Simulation summary

1. VN [No. 187], solute Os atoms, rich limits set by the pure elements or spontaneous vacancies, ignoring other compounds: RPBE on r2SCAN geometries (remark: the same calculation in r2SCAN missed its lab check) equilibrium Ea for V-vacancy-assisted diffusion from the ground-state site, V-rich 6.27 eV, activation energy for V-vacancy-mediated diffusion at equilibrium under N-rich conditions, referenced to the most stable site 4.32 eV